When gaseous ReO3 (name: rhenium trioxide) is calculated with ωB97X-D3(BJ), the harmonic frequency ω_1 (of 6 modes, lowest first) is 175 1/cm, the harmonic frequency ω_2 (of 6 modes, lowest first) is 328 1/cm, the harmonic frequency ω_3 (of 6 modes, lowest first) is 330 1/cm, the harmonic frequency ω_4 (of 6 modes, lowest first) is 1032 1/cm, the harmonic frequency ω_5 (of 6 modes, lowest first) is 1033 1/cm and the harmonic frequency ω_6 (of 6 modes, lowest first) is 1087 1/cm.
When AlMe3 adsorbed on bare Al(111) (coverage 0.91 per nm², intact) is calculated with RPA@PBEsol//r2SCAN+rVV10 (remark: not checked against measurements; counts from the monomer, though the vapour can be largely dimers), the adsorbate binding energy E_b (more negative = stronger binding) is -0.31 eV.
We ran RPBE//rev-vdW-DF2 on the surface reaction CO2(a) → CO(a) + O(a) on Ru(0001) at a pre-existing CO coverage of 9.8 nm⁻² (1.02 nm² cell) (remark: the barrier may be too high, as the path starts above the reactants' lowest state; it binds differently on the clean surface) and found that its transition-state energy relative to that on the clean surface, both referenced to the gas phase is 0.95 eV.
When the reaction O-H* + RuO4 → O-RuO3(OH)* on amorphous HfO2 with 6.7 OH per nm² (1.19 nm² cell) is calculated with rev-vdW-DF2//r2SCAN+rVV10 (remark: not checked against measurements; one patch of a glass that a learned potential made), the ΔE_rxn (separated reactants → adsorbed products) is 0.23 eV.
When the gas-phase dissociation Fe(CO)3(SMe2) → Fe(CO)3 + Me2S is calculated with B2GP-PLYP-D3(BJ)//ωB97X-D3(BJ) (remark: not checked against measurements; a ground state's spin is unsure; spin-contaminated), the energy required to break the bond at T = 0 K is 1.03 eV.
When the aqueous equilibrium [GeCl3(OH)] + H2O ⇌ [GeCl3(OH)2]⁻ + H⁺ is calculated with LC-ωPBE-D3(BJ)/SMD//B3LYP-D4 with no outer waters and a literature proton hydration energy (remark: the same calculation in ωB97M-V/SMD missed its lab check; the method's mean absolute error on like measurements is 4.1 log units), the pKa value at 25 °C is 2.1.
When a Ga atom (bonded to 4 O; to 5 O without the defect; 3.71 Å from the defect) at an O vacancy holding two H (charge 0; as two H on metals; the missing O was bonded to 3 In and 1 Ga; nearest metals Ga at 1.9 Å, In at 2.3 Å, In at 2.4 Å, In at 2.8 Å and In at 3.6 Å) in low-density a-InGaZnO4 model with ρ = 5.53 g·cm⁻³ is calculated with LAK on r2SCAN geometries (remark: such values missed their lab check; a learned potential made the glass; includes a lasting rearrangement of the glass), the gallium-71 quadrupolar coupling C_Q is 14.7 MHz.
When a freestanding [111]-oriented nanowire, 1.64 nm in diameter, of molybdenum (Mo) [Im-3m] (37 atoms per repeat) is calculated with DFT (r2SCAN), the fraction of bulk bonds broken in the ideal cut (bond cutoff 3.28 Å) is 16 % and the fraction of undercoordinated atoms in the ideal bulk-cut structure is 49 %.
We ran r2SCAN-D4//ωB97X-D3(BJ) on the gas-phase protolysis NiCp2 + HCOOH → Ni(HCOO)Cp + CpH (remark: the same calculation in ωB97M-V missed its lab check on transition metals' reaction enthalpies) and found that its Δ_rH(298 K) is 43.4 kJ mol⁻¹.
We ran collision-limit rate theory on PW6B95-D3(BJ)//ωB97X-D3(BJ) on the gas-phase ligand exchange NbF5 + AlI3 → NbF4I + AlFI2 (remark: not checked against measurements; no saddle was found, and the real rate may be far lower) and found that its upper bound on log10(k_∞/cm³ molecule⁻¹ s⁻¹) at 100 °C is -9.9, its upper bound on log10(k_∞/cm³ molecule⁻¹ s⁻¹) at 200 °C is -9.8, its upper bound on log10(k_∞/cm³ molecule⁻¹ s⁻¹) at 300 °C is -9.7 and its upper bound on log10(k_∞/cm³ molecule⁻¹ s⁻¹) at 400 °C is -9.7.
When the reaction AlMe3 → C3H8Al* + H* (by C-H scission; AlMe3 = trimethylaluminium) at a full inhibitor layer of acetic acid (bound by AcOH → C2H3O2* + ½ H2; 7.4 per nm²), less one molecule per cell, on bare W(110) (1.48 nm² cell) is calculated with r2SCAN+rVV10 (remark: the inhibitors move aside, over an unknown barrier), the transition-state C–H distance (reacting atoms) is 1.65 angstrom, the transition-state H–W distance (reacting atoms) is 1.84 angstrom and the transition-state C–W distance (reacting atoms) is 2.29 angstrom.
When C on N's site in wurtzite AlN [P63mc] (net spin 1 μB at charge 0 and 0 μB at charge -1) is calculated with HISS (remark: this level is far from its measurements), the configuration coordinate displacement ΔQ for the 0/-1 transition is 1.12 amu^½ Å and the maximum displacement of any atom between the q = 0 and q = -1 geometries is 0.11 angstrom.
When the ligand redistribution HfF4(g) + AlI3(g) → HfF3I(g) + AlFI2(g) is calculated with collision-limit rate theory on CCSD(T)//ωB97X-D3(BJ) (remark: not checked against measurements; no saddle was found, and the real rate may be far lower; the pair may be trapped as a complex), the upper bound on log10(k_∞/cm³ molecule⁻¹ s⁻¹) at 100 °C is -9.8, the upper bound on log10(k_∞/cm³ molecule⁻¹ s⁻¹) at 200 °C is -9.7, the upper bound on log10(k_∞/cm³ molecule⁻¹ s⁻¹) at 300 °C is -9.7 and the upper bound on log10(k_∞/cm³ molecule⁻¹ s⁻¹) at 400 °C is -9.7.
When B-substituted wurtzite GaN (8.33% cation-site substitution) ((0001) film at +1% biaxial strain, one quasi-random Ga44B4N48 cell, uniform polarization reversal through the layered hexagonal structure) is calculated with r2SCAN+rVV10 (remark: not checked against measurements), the activation barrier for ferroelectric switching is 449.5 meV per formula unit and the ΔE(reversed − initial), same dopant site occupancy is -0.1 meV per formula unit.
When (Bi, F) co-doped rutile TiO2 with 1 Bi replacing Ti and 1 F replacing O in 8 formula units (lowest arrangement found, stress-free, space group Cm, the ideal rutile cell's axes a ≤ b) is calculated with r2SCAN+rVV10 (remark: not checked against measurements), the lattice parameter along the a axis is 4.770 angstrom, the length of lattice vector b is 4.770 angstrom, the cell length c is 3.024 angstrom, the cell volume per formula unit is 34.30 Å^3 and the largest deviation of α, β or γ from 90° is 4.5 °.
When the gas-phase ion-pair formation e⁻ + GaF3 → GaF2⁺ + F⁻ + e⁻ is calculated with B2GP-PLYP-D3(BJ)//ωB97X-D3(BJ) (remark: not checked against measurements), the thermochemical threshold E_th(0 K) is 11.02 eV.
When the reaction Mo(PhEt)2 → C16H19Mo* + H* (by C-H scission, on the surface's metal atoms; Mo(PhEt)2 = bis(ethylbenzene)molybdenum) at a full inhibitor layer of bis(dimethylamino)dimethylsilane (bound by SiMe2(NMe2)2 → SiC4H12N* + C2H6N*; 1.1 per nm²) on bare (100) face of TiN (1.78 nm² cell) is calculated with optB88-vdW//r2SCAN+rVV10 (remark: not checked against measurements), the barrier height measured from the adsorbed state is 1.96 eV.
We ran ωB97M-V//ωB97X-D3(BJ) on formation of the Ir(CO)⁻ product ion from gas-phase Ir(CO)(NH3)⁻ by NH3 loss (remark: not checked against measurements; unsure, as CCSD(T) disagrees; includes a large, rough spin-orbit shift) and found that its E_diss at 0 K is 1.11 eV.
When [Si(C2H3O2)2(OH)2] in water (tetrahedral, singlet, ligand bound by 2 carboxyl O; ligand, in any protonation state: acetate) is calculated with B3LYP-D4/C-PCM with no outer waters, the maximum harmonic vibrational wavenumber is 3801 1/cm.
We ran hybrid DFT (HSE06) on interstitial H in non-crystalline In-Zn oxide of metal ratio In:Zn = 1:1 (mean over 3 sites with 3 Zn around the hydroxyl's O, Fermi level at the conduction band minimum, against ½H2) (remark: a learned potential made the glass; not checked against measurements) and found that its formation energy of the defect in the +1 charge state is -1.15 eV.
When a surface Cu atom (bonded to 9 Cu, and to F of the adsorbate; level with the adsorbate-free surface's top heavy atom; one of 5 alike) beside reacted GeF4 (split into F3Ge (on Cu) and F (on Cu)) on bare Cu(111) surface (coverage 1.14 per nm²) is calculated with r2SCAN ΔSCF on r2SCAN+rVV10 geometries (remark: its lab check passed, but had no case like this; other products may be lower), the Cu 2p3/2 core-electron binding energy (CEBE) from E_F on a scale anchored to one measured line is 932.35 eV, the Cu 2p3/2 chemical shift referenced to the substrate's own Cu 2p3/2 line is -0.45 eV, the initial-state contribution to the Cu 2p3/2 core-level shift relative to the substrate peak is -0.52 eV and the relaxation contribution to the Cu 2p3/2 chemical shift with respect to the substrate peak is 0.07 eV.
When gaseous AgCl(PEt3) is calculated with PBE0-D3(BJ), the coordination bond length Ag-Cl, central atom to ligand is 2.291 angstrom, the coordination bond length Ag-P, central atom to ligand is 2.324 angstrom, the intrinsic atomic orbital charge on the central Ag is 0.43 e and the Bader charge of the central Ag atom is 0.30 e.
We ran DFT (r2SCAN) on Pt_Si at the extrinsic Frank partial in elemental silicon (Si) [Fd-3m] (Burgers vector 1/3⟨111⟩, line along ⟨110⟩, fault plane (111), core structure: 5/7 ring, with every atom fourfold, one defect per 15.4 Å of line) (remark: this method missed its lab check) and found that its binding energy to the dislocation in charge state 0 (positive = attractive) is 1.42 eV and its binding energy to the dislocation in charge state -1 (positive = attractive) is 1.66 eV.
We ran PBE0-D3(BJ)//ωB97X-D3(BJ) on the gas-phase dissociative ionization e⁻ + SeH(NMe2) → SeH⁺ + NMe2 + 2 e⁻ (remark: not checked against measurements) and found that its thermochemical threshold E_th(0 K) is 11.73 eV.